Simulation summary

When L21 AlCo₂Ta (-0.75% (001) biaxial strain) is calculated with SevenNet-0 (machine-learned potential) (remark: without LO-TO splitting), the ω_max(Γ) is 230 cm⁻¹.
We ran r2SCAN+D3(BJ) on LiAg₂Sb (space group P6₃/mmc, no. 194) and found that its average volume per atom is 19.7 Å3/atom.
When Mg3MnFe2Pt6 (space group Cmmm) is calculated with DFT (PBEsol) (remark: not the ground state; doubtful: it relaxed to a cell whose proportions differ from the given one's by over 8%), the energy relative to the composition-weighted average of MgFePt₂ and MgMnPt₂ in their P4/mmm forms is 7.162 meV per atom, the νH is 0.302, the longitudinal acoustic velocity (polycrystalline average) is 4.434 km s⁻¹, the transverse elastic wave velocity in the polycrystal is 2.362 km s⁻¹ and the θD from the mean sound velocity is 322.0 K.
When Pt₃Hf₅ (space group P4̄m2, no. 115) (at the lattice parameters of Ti₅Pt₃) is calculated with PET-MAD-S 1.6 (machine-learned potential), the lowest zone-center optical phonon frequency (negative if imaginary) is 96.02 cm⁻¹.